Simulation summary

Pd2Te (Pnma)
functional: r²SCAN
K0: 79 GPa

Hf2ZnSb3 (P-4m2)
functional: r²SCAN
K0: 98 GPa

LiHf7N8 (Fm-3m)
functional: r²SCAN
K0: 255 GPa

AlZr3N4 (Pm-3m)
functional: r²SCAN+rVV10
K0: 247 GPa

NiSb2O4 (P42/mbc)
functional: r²SCAN+U+rVV10
K0: 69 GPa

Y2Si3O9 (P63/mcm)
functional: r²SCAN
K0: 138 GPa

HgInAlO4 (Imma)
functional: r²SCAN
K0: 154 GPa

Er2Ni2Al (Immm)
functional: r²SCAN
K0: 102 GPa